Simulation summary

Calculations on a neutral Mo vacancy defect (VMo) (next to 6 Se) in Mo₂Se₃Te (R3m) (24-atom cell, from the pure elements) with HSE06 (remark: doubtful: it includes the strain energy of another functional's geometry) yield a ΔEf of 6.0 eV.
Calculations on a neutral interstitial Xe atom (Xeᵢ) in Ca₂TiO₄ (Fddd) (28-atom cell, from the pure elements) with HSE06 (remark: doubtful: it includes the strain energy of another functional's geometry) yield a ΔEf of 4.9 eV.
With r2SCAN, we obtain for a neutral Cu vacancy defect (VCu) in Nb₂CuC MAX phase (32-atom cell, from the pure elements) a ΔEf of 1.2 eV.
With PBEsol, we obtain for a neutral interstitial F atom (Fᵢ) in FrAsH (C2/m) (36-atom cell, from the pure elements) a ΔEf of -3.6 eV.
With PET-OMat-S+D3(BJ) (machine-learned potential), we obtain for a neutral Ag vacancy defect (VAg) (site 1 of 2) in NaAg₂SbBr₆ (R3) (30-atom cell, from the pure elements) a ΔEf of 0.5 eV.
Calculations on a neutral N vacancy defect (VN) (next to 3 Ti and 1 W) in TiWN₂ (P3m1) (32-atom cell, from the pure elements) with r2SCAN yield a ΔEf of 2.3 eV.
Calculations on a neutral In vacancy defect (VIn) in Pt₃In (P6₃/mmc) (24-atom cell, In-rich) with HSE06 (remark: doubtful: it includes the strain energy of another functional's geometry) yield a ΔEf of 4.0 eV.
With PBEsol, we obtain for a neutral Ag vacancy in Ca4AuAg2 (R-3m) (28-atom cell, from the pure elements) a ΔEf of 0.7 eV.
Calculations on a neutral Ba vacancy defect (VBa) in BaMnRhP₂ (I4̄m2) (25-atom cell, from the pure elements) with HSE06 (remark: doubtful: it includes the strain energy of another functional's geometry) yield a ΔEf of -1.8 eV.
Calculations on a neutral Rh vacancy defect (VRh) in Mg₂ZrRh (F4̄3m) (32-atom cell, from the pure elements) with SCAN (remark: doubtful: it includes the strain energy of another functional's geometry) yield a ΔEf of 3.5 eV.
With PET-OMat-S (machine-learned potential), we obtain for neutral antisite In on the Ti sublattice (InTi) in InMnTiS₃ (Cmcm) (36-atom cell, from the pure elements) (remark: not the ground state) a ΔEf of 3.3 eV.
With SCAN+rVV10, we obtain for a neutral La vacancy defect (VLa) in La₂Pd₄ZnAl₃ (C222) (30-atom cell, from the pure elements) (remark: doubtful: it includes the strain energy of another functional's geometry) a ΔEf of 4.1 eV.
Calculations on neutral antisite As on the Al sublattice (AsAl) (site 3 of 5) in GaAl₅As₃Sb₃ (Pm) (48-atom cell, from the pure elements) with PBEsol yield a ΔEf of 1.8 eV.
Calculations on a neutral O vacancy defect (VO) (2-fold site) in Rb₃NaRu₂O₈ (P3̄m1) (42-atom cell, from the pure elements) with r²SCAN+D3(BJ)-ATM yield a ΔEf of 2.3 eV.
With r2SCAN, we obtain for a neutral In vacancy defect (VIn) (site 4 of 5) in In₅AlN₅As (P3m1) (36-atom cell, from the pure elements) (remark: doubtful: a label or description may not fit the structure that was computed) a ΔEf of -0.6 eV.
With r2SCAN, we obtain for a neutral interstitial C atom (Cᵢ) in Pd₄Cu₃Ga (I4/mmm) (32-atom cell, from the pure elements) a ΔEf of 3.2 eV.
With HSE06, we obtain for a neutral In vacancy (site 1 of 2) in In3Ga2AlSb6 (P2) (24-atom cell, from the pure elements) (remark: doubtful: it includes the strain energy of another functional's geometry) a ΔEf of 3.0 eV.
Calculations on neutral antisite Ni on the In sublattice (NiIn) in Ni₄AuIn (F4̄3m) (24-atom cell, from the pure elements) with r²SCAN+rVV10 (remark: not the ground state; doubtful) yield a ΔEf of 1.2 eV.
Calculations on a neutral Au vacancy in Ti3AuH3 (Pm-3n) (28-atom cell, from the pure elements) with HSE06 (remark: doubtful: it includes the strain energy of another functional's geometry) yield a ΔEf of 4.4 eV.
Calculations on neutral antisite Al on the Si sublattice (AlSi) in Ti₃Al₃Si₂C₄ (P3̄m1) (48-atom cell, from the pure elements) with MACE-MPA-0 (machine-learned potential) yield a ΔEf of -0.1 eV.
With r2SCAN, we obtain for a neutral In interstitial in InCoSb (F-43m) (24-atom cell, from the pure elements) a ΔEf of 2.8 eV.
Calculations on a neutral In-on-Zn antisite (4-fold site) in MgLa2Zn3In4 (P-4m2) (30-atom cell, from the pure elements) with PET-OMat-S (machine-learned potential) yield a ΔEf of -0.2 eV.
Calculations on a neutral La vacancy defect (VLa) (14-fold site) in Mg₃La₄Zn (P4/mmm) (32-atom cell, from the pure elements) with LDA (remark: doubtful: it includes the strain energy of another functional's geometry) yield a ΔEf of 2.0 eV.
With PET-MAD-S 1.6 (machine-learned potential), we obtain for neutral antisite Te on the S sublattice (TeS) (site 2 of 4) in In₃GaS₄Te₂ (Cm) (30-atom cell, from the pure elements) a ΔEf of 0.6 eV.